First-principles data

Crystal, Theory, Mean segregation energy ΔE_seg per point defect [eV], Grain boundary formation energy [J/m^2], Grain boundary expansion [Å], Specific resistance γR [fΩ m²]
"Σ3 twist (110) grain boundary in Cu, second form, with its roomy atom taken out, in a 2-fold cell", DFT-r2SCAN, -0.231, 1.12, 0.349, 0.1879